When a pair made of the O interstitial and a substitutional B impurity at the C site in 4H-carborundum (4H polytype, charge +1, on the C site with 4 Si at 1.89 Å, atom: B with 1 O at 1.38 Å and 2 Si at 1.89 Å, part of the defect) is calculated with r2SCAN ΔSCF (remark: such values missed their lab check, which had only other elements; less sure, as charge may have moved towards the hole), the B 1s core-level shift with respect to B_Si in the -1 charge state is 0.55 eV and the final-state contribution to the B 1s core-level shift relative to B on the Si site in charge state -1 is 0.03 eV.
When the gas-phase dissociative ionization e⁻ + AsH2Br → AsH2 + Br⁺ + 2 e⁻ is calculated with ωB97M-V//ωB97X-D3(BJ) (remark: not checked against measurements), the thermochemical onset at 0 K is 14.23 eV.
When the fragmentation of surface-bound SiBr3N(CH3)2 into surface-bound N(CH3)2 and SiBr3 on the Si-terminated (021) plane of C49-type TiSi2 (a shortest, b longest) is calculated with optB88-vdW//rev-vdW-DF2 (remark: the same calculation in rev-vdW-DF2 missed its lab check; only an estimate, as no saddle converged), the activation energy (Ea) relative to the adsorbed reactant state is 1.38 eV and the ETS relative to the gas-phase reactant is 0.50 eV.
When S-atom loss on electron ionization of gaseous HCS (products: CH⁺ + S + 2 e⁻) is calculated with PBE0-D3(BJ)//ωB97X-D3(BJ) (remark: not checked against measurements), the thermochemical onset at 0 K is 17.16 eV.